Computed values

Formula; Symmetry; System; Method; Remark; Result
calcium platinum arsenide Ca2PtAs2; C2/m; -; r2SCAN+SOC; -; density of states within about 0.2 eV of the Fermi energy 0.287 states/eV per atom
intermetallic Li3SmBi2; P-3m1; -; PBEsol+U+SOC; -; "density of states within about 0.2 eV of the Fermi energy 0.615 states/eV per atom; largest on-site spin moment 5.480 Bohr magnetons; maximum absolute m_orb over all atomic sites 1.800 Bohr magnetons"
intermetallic Ta5Mo2; C2/m; -; HSE; -; density of states within about 0.2 eV of the Fermi energy 0.696 states/eV per atom
hafnium molybdenum platinum silicide Hf2MoPtSi2; Pmc21; (110) slab, 10.1 Å film; SCAN+rVV10; -; density of states within about 0.2 eV of the Fermi energy 0.618 states/eV per atom
Rb; I4/mmm; -; GGA-PBEsol; -; "density of states within about 0.2 eV of the Fermi energy 0.892 states/eV per atom; ⟨vF⟩ 7.307 10⁵ m/s"
intermetallic Ba4Sr4Ca5 (100) surface; I4/m; 7.4 Å film; AM05; -; density of states within about 0.2 eV of the Fermi energy 1.348 states/eV per atom
AgSb2Te4; R-3m; sheet, 1 layer; optB88-vdW; -; density of states within about 0.2 eV of the Fermi energy 0.540 states/eV per atom
intermetallic TaRhNiCu (100) surface; I-4m2; 7.6 Å film; GGA-PBEsol; -; density of states within about 0.2 eV of the Fermi energy 0.857 states/eV per atom
intermetallic YNi2Zn4; -; (100) film, about 10 Å thick (on the ordered crystal's own axes); HSE; -; density of states within about 0.2 eV of the Fermi energy 0.358 states/eV per atom
bcc Au (311) surface; -; 3.4 Å film; HSE; -; density of states within about 0.2 eV of the Fermi energy 0.316 states/eV per atom
barium scandium silicide BaScSi; P4/nmm; -; GGA-PBEsol; -; density of states within about 0.2 eV of the Fermi energy 0.988 states/eV per atom
intermetallic MnNiCu2 (100) surface; I4/mmm; 5.3 Å film; HSE; -; "density of states within about 0.2 eV of the Fermi energy 0.287 states/eV per atom; degree of spin polarisation around EF -24.06 %; largest on-site spin moment 4.323 Bohr magnetons"
CrCoB; Fmmm; (110) surface, 3.5 Å film; r²SCAN; doubtful; "density of states within about 0.2 eV of the Fermi energy 0.565 states/eV per atom; degree of spin polarisation around EF -12.16 %"
scandium titanium niobium germanide Sc2TiNbGe2; P-4m2; (001) slab, 22.0 Å film; r2SCAN+SOC; -; density of states within about 0.2 eV of the Fermi energy 0.654 states/eV per atom
V2Pt3; I4/mmm; -; HSE; -; density of states within about 0.2 eV of the Fermi energy 0.462 states/eV per atom
Sc4SiPS2; -; (100) film, about 10 Å thick; SOGGA; doubtful; density of states within about 0.2 eV of the Fermi energy 0.282 states/eV per atom
intermetallic WMo2Cr; P4/mmm; -; MS-PBEl; doubtful; "density of states within about 0.2 eV of the Fermi energy 0.511 states/eV per atom; ⟨vF⟩ 4.372 10⁵ m/s"
intermetallic CaMg2Cu4; -; (100) film, about 8 Å thick (on the ordered crystal's own axes), with Ag for the outermost Cu; r²SCAN; doubtful; density of states within about 0.2 eV of the Fermi energy 0.299 states/eV per atom
intermetallic Y5NiAu4 (101) surface; P4/mmm; 13.8 Å film; HISS; -; density of states within about 0.2 eV of the Fermi energy 0.539 states/eV per atom
intermetallic HfNb2Mo (110) surface; P4/mmm; 9.1 Å film; GGA-PBEsol; -; density of states within about 0.2 eV of the Fermi energy 1.017 states/eV per atom
intermetallic CoNiCuAl2 (11-20) surface; P3m1; 5.9 Å film; GGA-PBEsol; -; density of states within about 0.2 eV of the Fermi energy 0.733 states/eV per atom
intermetallic CrIrNi; -; (010) film, about 8 Å thick (on the ordered crystal's own axes); GGA-PBEsol; -; density of states within about 0.2 eV of the Fermi energy 1.006 states/eV per atom
intermetallic CaNi2In2 (100) surface; I4/mmm; 6.5 Å film; r²SCAN; -; density of states within about 0.2 eV of the Fermi energy 0.570 states/eV per atom
intermetallic Ag5Al; -; (10-10) film, about 9 Å thick ({11-20} on the underlying hexagonal axes), with Cu for the outermost Ag; HSE; doubtful; density of states within about 0.2 eV of the Fermi energy 0.207 states/eV per atom